Within PBEsol, polar orthorhombic (Pca21) Hf0.5Zr0.5O2 with N on 3.12% of the anion sites and compensating vacancies on 1.56% of the O sites ((001) film at -2% biaxial strain, one quasi-random Hf16Zr16O61N2 cell, single domain, axis 1 the long one and 3 along the polarization as counted from fluorite) (remark: not checked against measurements; functionals disagree widely) is found to have an effective thin-film piezoelectric coefficient d33,f (substrate-clamped, along the surface normal) of -1.22 pm/V. polar orthorhombic (Pca21) HfO2 with Ag on 6.25% of the cation sites and compensating vacancies on 4.69% of the O sites (mechanically free, single Hf30Ag2O61 SQS, monodomain, long axis as 1, polarization as 3, sign of P taken from the fluorite reference) was studied in r2SCAN+rVV10 (remark: not checked against measurements), where its clamped-film piezoelectric coefficient d33,f along c equals -1.94 pm/V. polar orthorhombic (Pca21) ZrO2 with Ga on 12.5% of the cation sites and compensating vacancies on 3.12% of the O sites ((111) thin film under 0% epitaxial strain, equal biaxial, one Zr28Ga4O62 SQS supercell, single-domain, Cartesian 1 along the longest lattice vector of the polar cell, 3 along +P with fluorite as the zero of polarization) was studied in r2SCAN (remark: not checked against measurements; the polar phase is strongly distorted), where its effective thin-film piezoelectric coefficient d33,f (substrate-clamped, along the surface normal) equals -2.60 pm/V. Within PBEsol, polar orthorhombic Hf0.5Zr0.5O2 (space group Pca2_1) with 6.25% of the cations replaced by Al and 6.25% by Ta ((001) thin film under 0% epitaxial strain, equal biaxial, one Hf14Zr14Al2Ta2O64 SQS supercell, single-domain, Cartesian 1 along the longest lattice vector of the polar cell, 3 along +P with fluorite as the zero of polarization) (remark: not checked against measurements) is found to have an effective thin-film piezoelectric coefficient d33,f (substrate-clamped, along the surface normal) of -4.17 pm/V.